r²SCAN+rVV10 gives SiH(NMe2)3 adsorbed on Ru(0001), with a quarter layer of O in hcp hollows (2×2) (molecularly adsorbed at 0.99 per nm²) (remark: at best metastable, as a reacted form is lower in r2SCAN+rVV10) a sum of the net atomic Bader charges over the adsorbate of 0.29 e and a work function change upon adsorption of -1.84 eV.
r²SCAN+rVV10 predicts that MoCl5 on the bare RuO2(110) surface (molecularly adsorbed at 0.85 per nm²) (remark: the slab's magnetism is unchecked; the slab's magnetism is probably much exaggerated; at best metastable, as a reacted form is lower in r2SCAN+rVV10) has a sum of the net atomic Bader charges over the adsorbate of -0.37 e, a work function change upon adsorption of 0.56 eV and a size of the Hirshfeld-partitioned spin moment on the adsorbed species of 1.75 Bohr magnetons.
rev-vdW-DF2 gives the cyclo[CH(SiH)CHCHCHCH] ring adsorbed on Si-terminated IrSi(011) (b < a < c setting) a Bader net charge Q_ads of -0.48 e, an adsorbate-induced work function change, one adsorbate per 1.57 nm² of -0.47 eV and a highest harmonic vibrational frequency of the adsorbate of 3107 cm^-1.
rev-vdW-DF2 gives atomic Si adsorbed on Rh(111) precovered with 7.9 CO per nm² (1.01 nm² cell) a Bader net charge Q_ads of 0.89 e, an adsorption-induced work function change of -0.38 eV and a highest harmonic vibrational frequency of the adsorbate of 334 cm^-1.
rev-vdW-DF2 gives Al(acac)(CH3) adsorbed on Al-terminated θ-CuAl2(001) precovered with 10.9 O per nm² (1.46 nm² cell, acac: acetylacetonate) (remark: the surface itself rearranges; the layer rearranges into a lower form than its reference; the layer has a lower arrangement that the search missed; may include a further rebuilding of the surface) a Bader net charge Q_ads of 0.85 e, an adsorption-induced work function change of -0.80 eV and a highest harmonic vibrational frequency of the adsorbate of 3120 cm^-1.
r²SCAN+rVV10 gives fluorinated m-ZrO2(-111) (18.0 F/nm²) with adsorbed Mo(CO)6 (molecularly adsorbed at 0.75 per nm²) (remark: the surface is metastable, as it has a lower form; a bond of the surface opens) a sum of the net atomic Bader charges over the adsorbate of 0.05 e and a vacuum-level change caused by the adsorbate of -0.49 eV.
rev-vdW-DF2 predicts that Si(CH3)2(OC(CH3)(CHC(CH3)(O)))* on Co(0001) has a Bader net charge Q_ads of -0.51 e, an adsorbate-induced work function change, one adsorbate per 1.33 nm² of -0.98 eV and a highest harmonic vibrational frequency of the adsorbate of 3042 cm^-1.
rev-vdW-DF2 gives Ta(NH)F4 adsorbed on N-terminated ε-TaN(10-11) (remark: some starts fell apart, so it may be short-lived) a Bader net charge Q_ads of -1.10 e, an adsorbate-induced work function change, one adsorbate per 1.12 nm² of 0.83 eV and a highest harmonic vibrational frequency of the adsorbate of 3266 cm^-1.
rev-vdW-DF2 gives SiH2Cl adsorbed on the NiSi (010) facet terminated by nickel and silicon (b axis shortest, c axis longest) (remark: some starts fell apart, so it may be short-lived) a Bader net charge Q_ads of -0.16 e, an adsorbate-induced work function change, one adsorbate per 1.16 nm² of 0.14 eV and a highest harmonic vibrational frequency of the adsorbate of 2123 cm^-1.
rev-vdW-DF2 gives SiClF2 on the Co/Si-terminated (100) surface of CoSi a Bader net charge Q_ads of -0.24 e, an adsorbate-induced work function change, one adsorbate per 1.17 nm² of 0.68 eV and a highest harmonic vibrational frequency of the adsorbate of 840 cm^-1.
r²SCAN+rVV10 predicts that WF6 adsorbed on OH/H2O-terminated GaN(0001), 3 OH and 1 H2O per 4 top Ga atoms (molecularly adsorbed at 0.95 per nm²) (remark: the slab has an unscreened polarization field; the surface is metastable, as it has a lower form; a bond of the surface opens) has a sum of the net atomic Bader charges over the adsorbate of -0.51 e and a vacuum-level change caused by the adsorbate of 1.41 eV.
rev-vdW-DF2 predicts that H2 adsorbed on the Mo(321) surface precovered with 5.4 × 10^14 SiCl/cm² (A = 1.11 nm²) (remark: an adsorbed state may be short-lived; it may split as it lands; the layer is metastable) has a Bader net charge Q_ads of -0.08 e, an adsorption-induced work function change of -0.04 eV and a highest harmonic vibrational frequency of the adsorbate of 3054 cm^-1.
rev-vdW-DF2 predicts that CH3CHCHC/Ni(111) has a Bader net charge Q_ads of -0.46 e, an adsorbate-induced work function change, one adsorbate per 0.85 nm² of -0.66 eV and a highest harmonic vibrational frequency of the adsorbate of 3011 cm^-1.
r²SCAN+rVV10 gives Hf(OiPr)4 adsorbed on 4H-SiC(0001), with one OH on each top Si atom (molecularly adsorbed at 0.56 per nm²) (remark: an idealized termination) a sum of the net atomic Bader charges over the adsorbate of 0.10 e and a vacuum-level change caused by the adsorbate of -0.18 eV.
r²SCAN+rVV10 gives MoO2Cl2 adsorbate on Si(111) with a complete Si–H termination layer (molecularly adsorbed at 0.87 per nm²) (remark: at best metastable, as a reacted form is lower in r2SCAN+rVV10) a sum of the net atomic Bader charges over the adsorbate of -0.03 e and a vacuum-level change caused by the adsorbate of 0.24 eV.
rev-vdW-DF2 predicts that Ni(iPr-amd)2 adsorbed on Al/Ni-terminated NiAl(110) precovered with 12.2 Al per nm² (1.64 nm² cell, iPr-amd: N,N'-diisopropylacetamidinate) has a Bader net charge Q_ads of -0.31 e, an adsorption-induced work function change of -1.29 eV and a highest harmonic vibrational frequency of the adsorbate of 3041 cm^-1.